DFT results

With PET-OMAD-S (machine-learned potential), we obtain for MgAg2Al (Fm-3m) a heat of formation of -0.20 eV/atom. With DFT (PBE), we obtain for ordered Ta0.875Nb0.125C (C2/m, #12) a heat of formation of -0.66 eV/atom.